{"compound": "Ti", "space_group": "Pm-3n, #223", "method": "r2SCAN", "net magnetization [μB/atom]": 0.90}
{"compound": "Mn-Ni-Mg compound MnNi2Mg3", "space_group": "P4/mmm, #123", "method": "r2SCAN", "remark": "not the ground state", "net magnetization [μB/atom]": 0.00}
{"compound": "Ge10H16O5", "space_group": "P1, #1", "system": "under 2 GPa", "method": "r2SCAN+SOC", "theoretical smallest valence-to-conduction band gap at the same k-point [eV]": 3.423}
{"compound": "KLuTe2 (potassium lutetium telluride)", "space_group": "R-3m, #166", "method": "r2SCAN", "effective mass of electrons [m₀]": 0.46}
{"compound": "MgMnW2O8", "space_group": "P2", "system": "spins 120° spiral", "method": "PBEsol+U", "net magnetization [μB/atom]": 0.00}
{"compound": "ordered Cs0.5K0.5AuCl4", "space_group": "C2, #5", "system": "strained +4.5% in shear between [010] and [001]", "method": "PET-MAD-S 1.6+D3(BJ) (machine-learned potential)", "E_strained − E_unstrained [meV atom⁻¹]": 2.060, "shear stress component [GPa]": 0.496}
{"compound": "CuBeSe2", "space_group": "I-42d", "method": "PBEsol", "formation energy [eV atom⁻¹]": -0.40}
{"compound": "RbLiWO4 (rubidium lithium tungsten oxide)", "space_group": "P6_3, #173", "method": "PET-OMat-S (machine-learned potential)", "remark": "without LO-TO splitting", "highest optical phonon frequency at Γ [cm⁻¹]": 902}
{"compound": "Rh2Al3", "space_group": "P-3m1", "method": "r2SCAN", "formation energy [eV atom⁻¹]": -0.89}
{"compound": "Cu3Rh2PtNi2", "space_group": "Cm", "method": "HSE06", "DOS within ~0.2 eV of EF [states/eV per atom]": 0.341, "spin polarization P close to the Fermi level [%]": -34.24, "maximum site-projected spin moment [μB]": 1.222}
{"compound": "Al3B5N8", "space_group": "P-6m2, #187", "system": "under 2 GPa", "method": "HSE06", "remark": "doubtful: the cells may differ in a second way, such as a distortion that only some of them made, so their differences needn't come from the stated change", "theoretical energy gap [eV]": 0.91}
{"compound": "ordered In0.2Ga0.2Al0.6Sb", "space_group": "R3m, #160", "system": "+1.5% equibiaxial strain in (0001)", "method": "PBEsol", "E_strained − E_unstrained [meV atom⁻¹]": 4.636, "direction-averaged in-plane stress σip (positive for tension) [GPa]": 1.580}
{"compound": "Ta-Nb-Pd compound Ta8Nb2Pd", "space_group": "C2/m, #12", "method": "r2SCAN", "DOS within ~0.4 eV of EF [states/eV per atom]": 0.917}
{"compound": "HfMo2CrN4 (hafnium molybdenum chromium nitride)", "space_group": "P3m1, #156", "method": "SCAN", "net magnetization [μB/atom]": 0.00}
{"compound": "Sc2O3 (scandium oxide)", "space_group": "R-3, #148", "method": "PBEsol", "formation energy [eV atom⁻¹]": -3.58, "experiment": "Sc2O3 (Ia-3): formation enthalpy -455.4 kcal/mol (298 K)"}
{"compound": "SrTa2Sb2O11", "space_group": "Cm, #8", "method": "PBEsol", "effective mass of electrons [m₀]": 0.49}